Calculated properties

According to HSE03, the neutral Mg vacancy in Ag2Ca3Mg (space group #123) (24 atoms/cell) has a density of states within about 0.4 eV of the Fermi level of 0.614 states/eV per atom.

According to r²SCAN, neutral Sn on the In site (site 3 of 4) in BiIn9Sn2 (space group #123) (24 atoms/cell) has a density of states within about 0.4 eV of the Fermi level of 0.485 states/eV per atom.

At the PBEsol level, substitutional Ti on the Ta site (site 1 of 2) in AlMoN2Ta2 (space group #11) (1/8 substitution) shows a density of states within about 0.4 eV of the Fermi level of 0.357 states/eV per atom.

According to r²SCAN+SOC, a neutral Bi vacancy in Ti6InBi (space group Pm-3) (32-atom cell) has a density of states within about 0.4 eV of the Fermi level of 1.479 states/eV per atom.

At the vdW-DF-C09 level, Mg substituting for Ag in MoPd9Ag2 (space group P4/mmm) (1 in 4) shows a density of states within about 0.4 eV of the Fermi level of 0.962 states/eV per atom.

At the PBEsol level, substitutional Co on the Cu site in CsCuNpS3 (space group #63) (1/6 substitution) (remark: doubtful) shows a density of states within about 0.4 eV of the Fermi level of 1.022 states/eV per atom, a spin polarisation near the Fermi level of 99.55 %, a net spin moment of the cell of 16 μB and a largest spin moment on one atom of 2.908 μB.

According to LDA+SOC, Mo substituting for V in D022 VPd3 (space group I4/mmm) (20% Mo) has a density of states within about 0.4 eV of the Fermi level of 0.944 states/eV per atom, a net spin moment of the cell of 1.522 μB, a largest spin moment on one atom of 0.367 μB and a largest orbital moment on one atom, in size of 0.007 μB.

At the r²SCAN+SOC level, the neutral Se vacancy (next to 3 Pt) in PtS2Se2Ta (space group #156) (24 atoms/cell) shows a density of states within about 0.4 eV of the Fermi level of 0.374 states/eV per atom.